First-principles data

r2SCAN + T-matrix and Boltzmann transport predicts that C-site Fe in 3C-SiC [F$\bar{4}$3m] (neutral, off-site Fe, vacancy–interstitial-like, defect concentration 1×10²⁰ cm⁻³) (remark: this method missed its lab check) has a mean phonon-defect scattering rate from the force-constant change alone (2 THz) of 0.55 ns⁻¹, a mean phonon-defect scattering rate from the force-constant change alone (3 THz) of 4.4 ns⁻¹, a mean phonon-defect scattering rate from the force-constant change alone (4 THz) of 40 ns⁻¹, a mean phonon-defect scattering rate from the force-constant change alone (6 THz) of 67 ns⁻¹, a mean phonon-defect scattering rate from the force-constant change alone (8 THz) of 130 ns⁻¹ and a mean phonon-defect scattering rate from the force-constant change alone (12 THz) of 130 ns⁻¹.